## LaScPd2Ga2 (10-10) (P-3m1, #164), 15.4 Å film
vdW-DF results
density of states N(E) averaged over approximately E_F ± 0.2 eV: 0.826 states/eV per atom

## Ti2Ru (Cmcm, #63)
r²SCAN+D3(BJ)-ATM results
density of states N(E) averaged over approximately E_F ± 0.2 eV: 0.725 states/eV per atom

## BaAgGaGe2 (100) (I-4m2, #119), 9.2 Å film
DFT-LDA results
density of states N(E) averaged over approximately E_F ± 0.2 eV: 0.398 states/eV per atom

## SrAu3 (11-20) (R-3m, #166), 4.7 Å film
r²SCAN results
density of states N(E) averaged over approximately E_F ± 0.2 eV: 0.264 states/eV per atom

## Co3Al (11-20) (P-6m2, #187), 7.7 Å film
MS-PBEl results
density of states N(E) averaged over approximately E_F ± 0.2 eV: 0.686 states/eV per atom
spin polarization near the Fermi level: -28.58 %
largest atomic spin magnetic moment: 2.018 μ_B

## CdSnZn2Te4 (100) (C2/m, #12), 6.8 Å film
GGA-PBEsol results
density of states N(E) averaged over approximately E_F ± 0.2 eV: 0.240 states/eV per atom

## YRh2GaSi (P4/nmm, #129)
BEEF-vdW results
density of states N(E) averaged over approximately E_F ± 0.2 eV: 0.620 states/eV per atom

## Mg2InBi (100) (Pmmn, #59), 13.3 Å film
HSE results
remark: doubtful: the cells may differ in a second way, such as a distortion that only some of them made, so their differences needn't come from the stated change
density of states N(E) averaged over approximately E_F ± 0.2 eV: 0.415 states/eV per atom

## Ba5Mg (110) (P4/mmm, #123), 6.1 Å film
HSE results
remark: doubtful
density of states N(E) averaged over approximately E_F ± 0.2 eV: 1.032 states/eV per atom

## Mg4La2AuAg (Amm2, #38)
WC results
density of states N(E) averaged over approximately E_F ± 0.2 eV: 0.651 states/eV per atom

## D019 WIr3 (P63/mmc), (10-11) surface, 12.9 Å film
GGA-PBEsol results
density of states N(E) averaged over approximately E_F ± 0.2 eV: 0.802 states/eV per atom

## FePt2 (001) (I4/mmm, #139), 17.0 Å film
HSE12s results
density of states N(E) averaged over approximately E_F ± 0.2 eV: 0.379 states/eV per atom
spin polarization near the Fermi level: -29.16 %
largest atomic spin magnetic moment: 3.654 μ_B

## Hf2VN3 (P-3m1)
r²SCAN-L results
remark: doubtful
density of states N(E) averaged over approximately E_F ± 0.2 eV: 0.500 states/eV per atom

## Heusler ScPd2Al (110) (Fm-3m, #225), 6.7 Å film
r²SCAN results
density of states N(E) averaged over approximately E_F ± 0.2 eV: 0.637 states/eV per atom

## Ti2Bi (I4/mmm)
GGA-PBEsol results
density of states N(E) averaged over approximately E_F ± 0.2 eV: 1.217 states/eV per atom

## TaAu5 (P4/mmm)
r²SCAN results
density of states N(E) averaged over approximately E_F ± 0.2 eV: 0.457 states/eV per atom

## La2Pt6Zn, slab model of the (0001) surface, about 12 Å thick (on the ordered crystal's own axes), with Pd for the outermost Pt
HSE results
density of states N(E) averaged over approximately E_F ± 0.2 eV: 0.142 states/eV per atom

## Ba3In2Ge2 (Immm, #71)
MS-B86bl results
density of states N(E) averaged over approximately E_F ± 0.2 eV: 0.392 states/eV per atom

## MnRh3Ga2 (11-20) (P-3m1, #164), 8.5 Å film
GGA-PBEsol results
density of states N(E) averaged over approximately E_F ± 0.2 eV: 0.645 states/eV per atom
spin polarization near the Fermi level: 16.15 %
largest atomic spin magnetic moment: 3.870 μ_B

## CePd2Si2 (100) (I4/mmm, #139), 8.3 Å film
PBEsol+SOC results
density of states N(E) averaged over approximately E_F ± 0.2 eV: 1.889 states/eV per atom
largest atomic spin magnetic moment: 0.782 μ_B
magnitude of the largest atomic orbital magnetic moment: 0.888 μ_B

## Rh2CuAl (110) (Fm-3m, #225), 6.3 Å film
r²SCAN+D3(BJ) results
density of states N(E) averaged over approximately E_F ± 0.2 eV: 0.838 states/eV per atom

## Ba2Bi (I4/mmm)
r²SCAN results
density of states N(E) averaged over approximately E_F ± 0.2 eV: 0.446 states/eV per atom

## ordered WSi1.5Ge0.5 (Amm2, #38)
GGA-PBEsol results
density of states N(E) averaged over approximately E_F ± 0.2 eV: 0.115 states/eV per atom

## Mo2Sb3 (C2/m, #12)
OFR2 results
density of states N(E) averaged over approximately E_F ± 0.2 eV: 0.423 states/eV per atom

## WRu2Al (Fm-3m), (110) surface, 10.7 Å film
BLYP results
density of states N(E) averaged over approximately E_F ± 0.2 eV: 0.603 states/eV per atom

## Ta3Mo, slab model of the (001) surface, about 11 Å thick ({332} on the underlying cubic axes), with Nb for the outermost Ta
GGA-PBEsol results
density of states N(E) averaged over approximately E_F ± 0.2 eV: 0.895 states/eV per atom

## Pt2Ag3 (P42/m), (110) surface, 8.9 Å film
GGA-PBEsol results
density of states N(E) averaged over approximately E_F ± 0.2 eV: 0.590 states/eV per atom

## Pd2Ni (100) (C2/m, #12), 9.8 Å film
GGA-PBEsol results
density of states N(E) averaged over approximately E_F ± 0.2 eV: 1.613 states/eV per atom
spin polarization near the Fermi level: -67.46 %
largest atomic spin magnetic moment: 0.962 μ_B

## CePtSi (I41md, #109)
GAM results
density of states N(E) averaged over approximately E_F ± 0.2 eV: 3.634 states/eV per atom

## Ti3Fe2Pd (P4/mmm), (110) surface, 8.1 Å film
GGA-PBEsol results
density of states N(E) averaged over approximately E_F ± 0.2 eV: 0.817 states/eV per atom

## Hf3Al2 (100) (P42/mnm, #136), 3.7 Å film
GGA-PBEsol results
density of states N(E) averaged over approximately E_F ± 0.2 eV: 1.401 states/eV per atom

## Y4AgZn (110) (P4/mmm, #123), 5.0 Å film
HLE17 results
density of states N(E) averaged over approximately E_F ± 0.2 eV: 1.312 states/eV per atom